{"compound": "PtAl2", "space_group": "Fm-3m, No. 225", "system": "fluorite-type structure, in compression along [100], other stresses relaxed", "method": "r²SCAN", "remark": "past the first instability in r2SCAN", "ε_trans (⊥ load, ⊥ [010]) at ε_axial = −12% [%]": 4.6, "ε_trans (⊥ load, ⊥ [010]) at ε_axial = −14% [%]": 5.3, "ε_trans (⊥ load, ⊥ [010]) at ε_axial = −16% [%]": 6.1, "ε_trans (⊥ load, ⊥ [010]) at ε_axial = −18% [%]": 7.0, "ε_trans (⊥ load, ⊥ [010]) at ε_axial = −20% [%]": 8.0, "ε_trans (⊥ load, ⊥ [010]) at ε_axial = −22% [%]": 8.8}
{"compound": "Al3Sc", "space_group": "Pm-3m, No. 221", "system": "L12 structure, in tension along [210], other stresses relaxed", "method": "r²SCAN", "lateral strain in the [001] direction at 1% elongation [%]": -0.2, "lateral strain in the [001] direction at 2.5% elongation [%]": -0.4, "lateral strain in the [001] direction at 5% elongation [%]": -0.8, "lateral strain in the [001] direction at 7.5% elongation [%]": -1.5, "lateral strain in the [001] direction at 10% elongation [%]": -2.3, "lateral strain in the [001] direction at 12.5% elongation [%]": -3.1}